Task: estimate the PBE result for an alpha-PbO2-type GeO2(001) slab (4.8-Å-thick slab) (remark: doubtful).
Answer: surface energy 0.54 J/m2

Q: What does SevenNet-l3i5 (machine-learned potential) give for a Sc2TiSiO7(010) slab in Cm (8.7-Å-thick slab)?
A: The surface energy is 1.18 J/m2.

Q: What does PBE give for the (100) surface of NbReSi4 in C2/m (7.9 Å film)?
A: The surface energy is 1.91 J/m2.

Task: estimate the PBEsol result for the (110) surface of NiSi in Pmmn (4.4 Å film).
Answer: surface energy 1.23 J/m2

Task: estimate the PBEsol result for a TiAl(110) slab in Pmmm (7.1-Å-thick slab).
Answer: surface energy 1.58 J/m2

Q: What does EAM (force field) give for a CuAu-type NiPt(110) slab (7.6-Å-thick slab)?
A: The surface energy is 2.48 J/m2.

Task: estimate the PBEsol result for a Mn2Fe3(001) slab in C2/m (4.4-Å-thick slab).
Answer: surface energy 3.15 J/m2

Q: What does PET-OMat-S (machine-learned potential) give for an ordered Hf0.5Ti0.5Si(100) slab in Pmn21 (7.4-Å-thick slab)?
A: The surface energy is 1.85 J/m2.

Task: estimate the PBEsol result for a c-BAs(110) slab (20.4-Å-thick slab) (remark: doubtful: it includes the strain energy of another functional's geometry).
Answer: surface energy 1.67 J/m2

Q: What does PBE+D3(BJ) give for a body-centered cubic Li(110) slab (12.1-Å-thick slab)?
A: The surface energy is 0.70 J/m2.

Q: What does r2SCAN give for the (100) surface of In4GaTe5 in C2/m (6.2 Å film) (remark: doubtful: it includes the strain energy of another functional's geometry)?
A: The surface energy is 0.28 J/m2.

Q: What does PBEsol give for the (100) surface of ThSbTe in P4/nmm (6.6 Å film)?
A: The surface energy is 0.92 J/m2.

Task: estimate the optB86b-vdW result for a HfGeO4(100) slab in Cmmm (9.8-Å-thick slab) (remark: doubtful: it includes the strain energy of another functional's geometry).
Answer: surface energy 1.29 J/m2

Q: What does PBE+U give for a Mg2ZnO3(100) slab in P21/m (5.1-Å-thick slab) (remark: doubtful: it includes the strain energy of another functional's geometry)?
A: The surface energy is 2.20 J/m2.

Q: What does PET-OMat-S (machine-learned potential) give for the (010) surface of In3GaN4 in Cm (5.2 Å film)?
A: The surface energy is 1.31 J/m2.

Q: What does PBE give for the (11-20) surface of AlBNP in P3m1 (11.1 Å film)?
A: The surface energy is 1.22 J/m2.

Q: What does MACE-MPA-0 (machine-learned potential) give for a KAgO2(010) slab in P21/c (3.7-Å-thick slab)?
A: The surface energy is 0.14 J/m2.

Task: estimate the LDA result for a Ba2IrO4(001) slab in I4/mmm (19.6-Å-thick slab).
Answer: surface energy 0.58 J/m2

Q: What does MACE-MPA-0 (machine-learned potential) give for the (100) surface of RuIr6 in C2/m (4.2 Å film)?
A: The surface energy is 3.04 J/m2.

Q: What does MACE-MPA-0 (machine-learned potential) give for a ScZnInO4(11-20) slab in R3m (5.1-Å-thick slab)?
A: The surface energy is 1.05 J/m2.

Task: estimate the PBEsol result for a LaFeSi(100) slab in P4/nmm (6.1-Å-thick slab).
Answer: surface energy 1.47 J/m2

Q: What does rigid-ion Morse (force field) give for an ordered Mg0.5Zn0.5O(11-20) slab in P3m1 (4.9-Å-thick slab)?
A: The surface energy is 1.27 J/m2.

Task: estimate the SevenNet-l3i5 (machine-learned potential) result for the (0001) surface of hcp Co in P63/mmc (17.8 Å film).
Answer: surface energy 1.74 J/m2
When Co (β (HCP), P63/mmc) is measured, the mean surface energy is 2.1 J/m².

Task: estimate the r2SCAN result for the (110) surface of CoNiAl2 in P4/mmm (9.9 Å film).
Answer: surface energy 2.02 J/m2

Task: estimate the SevenNet-l3i5 (machine-learned potential) result for an ordered Zr0.5Ti0.5Si(100) slab in Pmn21 (7.5-Å-thick slab).
Answer: surface energy 1.81 J/m2

Task: estimate the PBE result for the (11-20) surface of Cd2Zn3S3Se2 in R3m (7.9 Å film) (remark: doubtful: it includes the strain energy of another functional's geometry).
Answer: surface energy 0.28 J/m2

Q: What does WC give for the (100) surface of Bi2Se3 in Pnma (17.5 Å film) (remark: doubtful: it includes the strain energy of another functional's geometry)?
A: The surface energy is 0.14 J/m2.

Q: What does LDA give for a SeS(001) slab in P4/mmm (13.7-Å-thick slab)?
A: The surface energy is 0.25 J/m2.

Q: What does MACE-MPA-0 (machine-learned potential) give for a thortveitite-type In2Ge2O7(110) slab in C2/m (10.6-Å-thick slab)?
A: The surface energy is 0.73 J/m2.

Q: What does PBE give for a scheelite-type NaO4I(001) slab (14.7-Å-thick slab) (remark: doubtful: it includes the strain energy of another functional's geometry)?
A: The surface energy is 0.08 J/m2.

Q: What does r2SCAN+D3(BJ) give for an In2GaP3(100) slab in I-4m2 (4.0-Å-thick slab) (remark: doubtful: it includes the strain energy of another functional's geometry)?
A: The surface energy is 0.74 J/m2.

Task: estimate the PBEsol result for a NbS2(101) slab in P42/mnm (8.7-Å-thick slab).
Answer: surface energy 0.51 J/m2